Computed values

[HSE06 ΔSCF on r²SCAN geometries] amorphous In-Ga-Zn-O (In:Ga:Zn = 5:1:6), In atom (with a share of the trapped electrons; neighbours O at 2.06, 2.13, 2.25 and 2.27 Å; nearest metal Zn at 3.18 Å; 1.96 Å from the defect) at an O vacancy holding one H (charge -1; as H on metal; the missing O was bonded to 1 In, 1 Ga and 1 Zn; nearest metals In at 1.7 Å, In at 2.0 Å, In at 2.3 Å, Zn at 2.3 Å and Zn at 3.7 Å) (remark: not checked against measurements; a learned potential made the glass; the structure isn't a minimum in HSE06; metals trap two of the electrons, and in HSE06 such forms are almost never as stable as charge +1; without the cell's charged background, about 0.2 eV higher per unit of positive charge): In 3d core-level binding energy shift relative to the In average in the defect-free film = -0.41 eV
[DFT (PBEsol)] 4-atom Cu cluster on β-Si3N4(0001) with 6.0 Si-H and 6.0 NH per nm², lowest form found, unreacted with the surface (remark: the same calculation in r2SCAN+rVV10 missed its lab check; rests on an intact structure that is metastable against reacting with the surface): energy gain per atom on clustering of isolated adatoms (positive if clustering is favorable) = 1.31 eV, binding energy of one atom to the rest of the adsorbed cluster, relative to an isolated adatom (positive if bound) = 2.07 eV, formation energy per metal atom (reference: bulk metal) = 1.83 eV, per-atom atomisation energy of the adsorbed cluster into gas-phase atoms, leaving the clean slab = 2.25 eV, energy cost of dividing into two surface-bound clusters with 2 and 2 atoms = 0.90 eV
[r2SCAN meta-GGA] IrAl in No. 221, isolated [100] nanowire with a diameter of 0.59 nm, made, 6 atoms per repeat, as Al3Ir3 (remark: magnetic here, unlike the bulk, perhaps spuriously; functionals differ widely on its moments; its moments gain little, and may vanish with more k-points; a lower magnetic state may have been missed): largest atomic moment, m_max = 0.37 Bohr magnetons, minimum local magnetic moment (negative if antiparallel to the largest) = -0.02 Bohr magnetons, sum of local magnetic moments per 6-atom cell = 0.76 Bohr magnetons
[transition-state theory on PBE0-D3(BJ) on r²SCAN+rVV10 geometries] a-SiC:H with 42 at.% H (modeled as Si40C44H60), one NH3 molecule (remark: not checked against measurements; the glass is a bond-switching model; uncertain by an order of magnitude or more; a real film may be far more permeable; in some cells a lower path may be missing): log₁₀[P/(mol m⁻¹ s⁻¹ Pa⁻¹)] for the dilute gas at 25 °C, 5-cell median = -37.0, log₁₀[P/(mol m⁻¹ s⁻¹ Pa⁻¹)] for the dilute gas at 200 °C, 5-cell median = -29.3, log₁₀[P/(mol m⁻¹ s⁻¹ Pa⁻¹)] for the dilute gas at 400 °C, 5-cell median = -25.3
[DFT-LDA] t-phase (P42/nmc) Hf0.25Zr0.75O2 with an uncompensated O-vacancy concentration of 6.25% of O sites, stress-free, one quasi-random Zr24Hf8O60 cell (remark: not checked against measurements): average high-frequency dielectric constant ε_∞ = 6.87
[r2SCAN meta-GGA] amorphous InGaZnO4 (cooled at 270 K/ps), Zn atom (bonded to 5 O; 2.84 Å from the defect) at interstitial H (charge -1; as H on metal; nearest metals Ga at 1.6 Å, Zn at 2.5 Å, Zn at 2.8 Å, Ga at 3.1 Å and Ga at 3.2 Å) (remark: not checked against measurements; a learned potential made the glass; usually not the lowest form at this charge; without the cell's charged background, about 0.2 eV higher per unit of positive charge; with the core hole its sign may differ): initial-state Zn 1s core-level shift (CLS) from the mean Zn binding energy in the defect-free film = -0.04 eV, initial-state Zn 1s core-level shift (CLS) from the same atom's binding energy in the pristine structure = 0.05 eV
[r2SCAN meta-GGA] Rh atom inserted into amorphous HfSiO4, charge -1, Fermi level at mid-gap, mean over cells' lowest sites (remark: not checked against measurements; a learned potential made the glass): formation energy in the Rh-rich limit (bulk Rh reference) = 3.10 eV, insertion energy relative to an isolated Rh atom = -2.31 eV
[ωB97M-V/SMD//B3LYP-D4 with no outer waters and a literature proton hydration energy] loss of H⁺ from the neutral complex [WO2Cl2(H2O)2] to give [WO2Cl2(OH)(H2O)]⁻ in water (remark: this method missed its lab check; the method's mean absolute error on like measurements is 4.1 log units): pKa (25 °C) = -4.3, standard Gibbs free energy of reaction at 25 °C = -24.5 kJ/mol
[r2SCAN meta-GGA] amorphous In-Zn oxide (In:Zn = 1:2), In atom (bonded to 5 O; 3.21 Å from the defect) at an O vacancy holding one H (charge -1; as H on metal; the missing O was bonded to 1 In and 2 Zn; nearest metals Zn at 1.8 Å, Zn at 2.0 Å, In at 2.2 Å, In at 3.2 Å and Zn at 3.3 Å) (remark: such values missed their lab check, which had only other elements; a learned potential made the glass; it may ionize in a larger cell; metals trap two of the electrons, and in HSE06 such forms are almost never as stable as charge +1): nuclear quadrupole interaction constant C_Q(¹¹⁵In) = 316 MHz, quadrupolar asymmetry = 0.31
[r²SCAN ΔSCF on r²SCAN+rVV10 geometries] Si(100)(2×1) with 0.5 ML OH and 0.5 ML H paired on each dimer, with OH confined to one side of the row, F atom (bonded to Si of the surface; one of 2 alike) of reacted F2 (split into 2 × F (on Si)), coverage 0.85 per nm² (remark: not checked against measurements; other products may be lower): ΔBE(F 1s) vs. F bonded to F in F2(g) = -6.69 eV, initial-state (IS) contribution to the F 1s core-electron binding energy (CEBE) shift from F bound to another F atom in gaseous F2 = -3.68 eV, screening contribution to the F 1s binding energy shift vs. F bonded to F in gaseous F2 = -3.01 eV
[RPBE] Al5 cluster on Ag(111), unreacted with the surface (remark: the same calculation in r2SCAN+rVV10 missed its lab check): energy of the heaped or upright form less the flat-lying form = 0.45 eV
[a collision-limit estimate on PBE0-D3(BJ)] gas-phase reaction Cu(hfac)2(py) → Cu(hfac)2 + pyridine, hfac: hexafluoroacetylacetonato, py: pyridine (remark: not checked against measurements): upper limit of log10 k∞ (k∞ in s⁻¹) at 200 °C = 10.0, upper limit of log10 k∞ (k∞ in s⁻¹) at 300 °C = 11.5, upper limit of log10 k∞ (k∞ in s⁻¹) at 400 °C = 12.4